Simulation summary

formula, system, theory, remark, U_eff [eV]
N on O's site in amorphous InGaZnO4 of low density (4.75 g/cm³), "at an O site originally bonded to Ga at 1.88 Å, Zn at 2.01 Å, In at 2.26 Å, In at 2.45 Å", r²SCAN, "a learned potential made the glass; not checked against measurements, and a related check on crystals missed; a single hole may be bound too weakly; one site in one model", -0.42